Simulation summary

Si(100)-(2×1), with one F on each dimer atom, etch step (*O)(*Si)(*SiF)SiF + HF(g) → (*O)(*SiF)SiF2 + *SiH (HF breaking the Si-Si back bond; O inserted in one of its back bonds), 1.18 nm² cell; RPBE//r2SCAN+rVV10 (remark: r2SCAN+rVV10 missed its lab check on barriers); activation barrier (from the adsorbed state) 1.48 eV; transition-state energy (relative to the separated reactants) 1.46 eV; reverse barrier 2.39 eV
hydroxylated monoclinic HfO₂(1̄11) surface with terminal and bridging OH densities of 2.3 and 2.3 nm⁻², respectively, reaction O-Hf(NMe2)3* → O-Hf(NMe2)(NMeCH2)* + HNMe2 (hydrogen transfer between ligands; following O-H* + Hf(NMe2)4 → O-Hf(NMe2)3* + HNMe2; the grafted Hf is bonded to two O of the surface), 1.31 nm² cell; r2SCAN+rVV10 (remark: not checked against measurements); activation barrier 1.61 eV; reverse barrier (from the adsorbed products) 0.53 eV; overall barrier (largest rise from any state to a later one, desorption included) 2.35 eV
amorphous SiO₂ with a surface Si-CH₃ density of 4.1 nm⁻², etch step (*O)3Si(CH3) + HF(g) + NH3(g) → (*O)3SiF + CH4(g) + NH3(g) (HF replacing CH3, with NH3 as the proton's relay), at the Si that starts bonded to O at 1.62, O at 1.64, O at 1.67 and C at 1.85 Å, whose 1.85 Å bond breaks, 1.45 nm² cell; HSE06-D3(BJ)//r2SCAN+rVV10 with a CCSD(T) cluster correction (remark: r2SCAN+rVV10 missed its lab check on barriers; a lower path may exist; may include the release of crowding strain; one patch of a glass that a learned potential made; one site of one small amorphous model); activation barrier (from the adsorbed state) 2.40 eV; transition-state energy (relative to the separated reactants) 1.45 eV; reverse barrier (from the adsorbed products) 3.56 eV
H-covered InP(001)-2×2, reaction Ga(CH3)3(g) + H* → Ga(CH3)2* + CH4(g) (exchange with a surface group; the molecule's C atom bonds to the surface group's H atom, and the rest of the molecule stays on the surface) at a surface P atom, one H on each dimer, 1.39 nm² cell; rev-vdW-DF2//r2SCAN+rVV10 (remark: not checked against measurements); activation barrier (from the adsorbed state) 0.91 eV; transition-state energy (relative to the separated reactants) 0.09 eV; reverse barrier (from the adsorbed products) 1.27 eV
Cu₂O(100) with 5.6 bridging OH/nm² (model of native copper oxide), reaction MoOCl4 → MoOCl3* + Cl*, 1.43 nm² cell; optB88-vdW//r2SCAN+rVV10 (remark: r2SCAN+rVV10 missed its lab check on barriers; a spin crossing wasn't calculated; an electron probably moves on adsorption); activation barrier (from the adsorbed state) 0.57 eV
amorphous Ta₂O₅ film surface with an areal OH density of 4.7/nm², reaction C6H6N* + H2O → aniline + OH* at a full inhibitor layer of aniline (bound by aniline + OH* → C6H6N* + H2O; 3.9 per nm²), 1.27 nm² cell; ωB97M-V//r2SCAN+rVV10 (remark: r2SCAN+rVV10 missed its lab check on layers' densities and losses; one patch of a glass that a learned potential made; the slab has a lower form); activation barrier (from the adsorbed state) 0.62 eV; transition-state energy (relative to the separated reactants) -0.24 eV; reaction energy (from the separated reactants to the adsorbed products) -1.40 eV; reaction energy (from the separated reactants to the separated products) 0.17 eV; desorption energy of the gaseous product 1.57 eV
(0001)-oriented α-Al₂O₃ with a hydroxylated surface, 15.3 bridge-bonded OH per nm², reaction O-H* + O-AlCl2* → (O)2AlCl* + HCl (later ligand exchange; following O-H* + AlCl3 → O-AlCl2* + HCl; the grafted Al is bonded to one O and two OH of the surface), 1.37 nm² cell; rev-vdW-DF2//r2SCAN+rVV10 (remark: r2SCAN+rVV10 missed its lab check on barriers; the saddle covers only part of the step); activation barrier 0.53 eV; reverse barrier (from the adsorbed products) 0.15 eV; overall barrier (largest rise from any state to a later one, desorption included) 0.79 eV
otherwise H-covered AlN(0001), reaction H2(g) + C2H5* → H* + C2H6(g) (exchange with a surface group; the molecule's H atom bonds to the surface group's C atom, and the rest of the molecule stays on the surface) at a surface Al atom, H on three top atoms in four, a neighbouring Al bears H, 1.00 nm² cell; ωB97M-V//r2SCAN+rVV10 (remark: not checked against measurements; the saddle covers only part of the step); activation barrier (from the adsorbed state) 1.30 eV; transition-state energy (relative to the separated reactants) 0.90 eV; reverse barrier (from an intermediate) 1.46 eV
disordered RuO2 layer on Ru(0001), with 3.8 OH per nm² (a model of ruthenium's native oxide), reaction Hacac → C5H7O2* + H* (by C-H scission; Hacac = acetylacetone (enol)), 1.57 nm² cell; rev-vdW-DF2//r2SCAN+rVV10 (remark: r2SCAN+rVV10 missed its lab check on barriers; a structure isn't fully relaxed; its electronic state is in doubt; one patch of a glass that a learned potential made; the path was followed in a higher electronic state); activation barrier (from the adsorbed state) 0.90 eV; transition-state energy (relative to the separated reactants) -0.08 eV
AlF₃ in the amorphous phase, ligand transfer F* + HCl → Cl* + HF, which hands Cl to a top Al atom (originally bonded to 5 F), 1.39 nm² cell; HSE06-D3(BJ)//r2SCAN+rVV10 (remark: r2SCAN+rVV10 missed its lab check on barriers; a higher saddle may lie on the way; one site of one small amorphous model; the barrier may be largely the molecule's release from another site); activation barrier (from the adsorbed state) 0.96 eV; transition-state energy (relative to the separated reactants) 0.22 eV; reverse barrier (from the adsorbed products) 0.12 eV; overall barrier (largest rise from any state to a later one, desorption included) 0.98 eV
2×1-reconstructed clean Si(001), reaction SiH3Cl(g) → SiH2Cl* + H* (dissociative adsorption) at the two atoms of one dimer (bare Ge and bare Ge), 2.36 nm² cell; RPBE//r2SCAN+rVV10 (remark: r2SCAN+rVV10 missed its lab check on barriers); activation barrier (from the adsorbed state) 0.57 eV; transition-state energy (relative to the separated reactants) 0.63 eV; reverse barrier 1.52 eV; overall barrier (largest rise from any state to a later one) 0.63 eV
bare GaAs(001)-c(4×4)α, reaction AsH3(g) → AsH2* + H* (dissociative adsorption; AsH2 goes to the Ga atom and H to the As atom) at the two atoms of one dimer (bare Ga and bare As), the dimer is the middle one of its block, 1.28 nm² cell; RPBE//r2SCAN+rVV10 (remark: r2SCAN+rVV10 missed its lab check on barriers); activation barrier (from the adsorbed state) 1.17 eV; transition-state energy (relative to the separated reactants) 1.05 eV; reverse barrier 1.21 eV
clean molybdenum (110) surface, reaction SiPh(OMe)3 → C9H13O3Si* + H* (by C-H scission; SiPh(OMe)3 = trimethoxy(phenyl)silane), 1.12 nm² cell; r2SCAN+rVV10 (remark: this method missed its lab check on barriers; crowded by its periodic images); activation barrier (from the adsorbed state) 0.86 eV; transition-state energy (relative to the separated reactants) -3.63 eV
a-SiC:H with 42 at.% H (modeled as Si₄₀C₄₄H₆₀), reaction Si-Si + H2O → Si-OH + H-Si of one molecule with one Si-Si bond, at the bond with the lowest transition state found; PBE0-D3(BJ) on r2SCAN+rVV10 geometries (remark: barely checked against measurements; the glass is a bond-switching model; probably about 0.2 eV too low, to judge by coupled cluster on molecules); activation barrier (from the molecule's lowest state beside the bond) 1.79 eV
otherwise uncovered (112̄0) surface of GaN, reaction CH3* + H* → CH4(g) (recombinative desorption) at two bonded surface atoms (Ga-CH3 and N-H), 1.14 nm² cell; r2SCAN+rVV10 (remark: this method missed its lab check on barriers); activation barrier 2.07 eV; reverse barrier (from the adsorbed products) 1.40 eV
FSG (SiOF) with 7 at.% F (modeled as Si₃₆F₈O₆₈), reaction Si-O + HF → Si-F + H-O of one molecule with one Si-O bond, at the bond with the lowest transition state found; rev-vdW-DF2 on r2SCAN+rVV10 geometries (remark: barely checked against measurements; the glass is a bond-switching model; probably about 0.2 eV too low, to judge by coupled cluster on molecules; the attacked bond doesn't fully break); activation barrier (from the molecule's lowest state beside the bond) 0.96 eV
β-phase Si₃N₄(0001) with mixed surface termination, 6.0 NH₂ plus 6.0 NH per nm², etch step (*N)2(*NH)SiF + HCOOH(g) → (*N)2SiF(OCHO)···*NH2 (HCOOH adding across the Si-N back bond (to *NH)), 1.50 nm² cell; HSE06-D3(BJ)//r2SCAN+rVV10 (remark: r2SCAN+rVV10 missed its lab check on barriers; a lower path may exist); activation barrier (from the adsorbed state) 1.16 eV; transition-state energy (relative to the separated reactants) 0.50 eV; reverse barrier (from an intermediate) 0.21 eV
Ge(100)-(2×1) with each dimer carrying OH on one atom and H on the other, OH always on the same side of the row, reaction O-H* + Hf(NEtMe)4 → O-Hf(NEtMe)3* + HNEtMe (first ligand exchange), 1.28 nm² cell; r2SCAN+rVV10 (remark: this method missed its lab check on barriers; no saddle was found; the barrier from the intact adsorbed state is unknown); activation barrier (from the start of the path) 0.00 eV; overall barrier (largest rise from any state to a later one, desorption included) 0.70 eV
bare Ru(0001), reaction [C2F3O2]* + HfCp(NMe2)3 → NMe2* + [C2F3O2]Hf(C5H5)(NMe2)2* (HfCp(NMe2)3 = (cyclopentadienyl)tris(dimethylamido)hafnium) at a full inhibitor layer of CF3COOH (bound by CF3COOH → C2O2F3* + ½ H2; 6.3 per nm²), 1.57 nm² cell; optB88-vdW//r2SCAN+rVV10 (remark: not checked against measurements; a surface atom is drawn up, over an unknown barrier; from a constrained structure, not a true saddle; its electronic state is in doubt; the adsorbed precursor is ionized, so this holds only at about one per cell); activation barrier (from the adsorbed state) 8.25 eV
hydroxylated m-ZrO₂(1̄11), bridging OH coverage 4.5 nm⁻², reaction O-H* + Ru(EtCp)(NC4H4) → O-Ru(EtCp)* + pyrrole (Ru(EtCp)(NC4H4) = (ethylcyclopentadienyl)(pyrrolyl)ruthenium), 1.33 nm² cell; r2SCAN+rVV10 (remark: this method missed its lab check on barriers; a higher saddle may lie on the way; a lower path may exist); activation barrier (from the adsorbed state) 1.62 eV; transition-state energy (relative to the separated reactants) -0.05 eV
bare TiN(100) slab, reaction Hacac → C5H7O2* + H* (by C-H scission, with the H going to the surface's N; Hacac = acetylacetone (enol)), 1.16 nm² cell; rev-vdW-DF2//r2SCAN+rVV10 (remark: r2SCAN+rVV10 missed its lab check on barriers); activation barrier (from the adsorbed state) 1.31 eV; transition-state energy (relative to the separated reactants) -0.40 eV
otherwise H-covered 4H-SiC(000-1), reaction SiCl4(g) → SiCl3* + Cl* (dissociative adsorption) at two neighbouring top atoms (bare C and bare C), 0.98 nm² cell; RPBE//r2SCAN+rVV10 (remark: r2SCAN+rVV10 missed its lab check on barriers; a spin crossing wasn't calculated); activation barrier (from the adsorbed state) 1.29 eV; transition-state energy (relative to the separated reactants) 1.52 eV; reverse barrier 2.74 eV; overall barrier (largest rise from any state to a later one) 1.52 eV